Computed values

* AgCo in P2/m: DFT-PBEsol density 10.13 g/cm³, mean distance to the closest neighbouring atom 2.593 angstrom, lattice parameter along the a axis 4.717 angstrom, lattice parameter b 2.659 angstrom, c-axis length 8.882 angstrom, β (conventional cell) 101.0 degrees
* Sn3N4 in P31c: DFT-PBE bulk modulus 110 GPa [observed: Sn3N4 (γ, spinel, Fd-3m): bulk modulus 149 GPa (equation of state)]
* SbBN$_{2}$ in P$\bar{6}$m2: rVV10 V/N 12.6 A^3/atom
* ordered Ga$_{0.25}$Al$_{0.75}$Sb$_{0.5}$As$_{0.5}$ in Pm, +2% uniaxial strain along [010]: DFT (r2SCAN) lowest zone-center optical phonon frequency (negative if imaginary) 57.11 cm⁻¹